Simulation summary

[DFT-HSE06] Zr4PdAu (P4/mmm): atomic volume = 21 Å^3/atom
[HSE06+BSE] strontium hafnium oxide Sr2HfO4 (Pbam): refractive index at 589 nm including excitonic effects = 2.050
[DFT-PBEsol] silver platinum antimonide AgPtSb (F-43m), on the lattice of CuPtSb: DOS near EF (about ±0.2 eV) = 0.414 states/eV per atom, ⟨vF⟩ = 9.736 10⁵ m/s, ħω_p (directional average) = 7.438 eV, directionally averaged resistivity–mean free path product = 8.639 10⁻¹⁶ Ω m²
[PET-MAD-S 1.6 (machine-learned potential)] intermetallic InSn (Pm-3m) (remark: without LO-TO splitting): highest-frequency Γ mode without LO–TO splitting = 87 cm^-1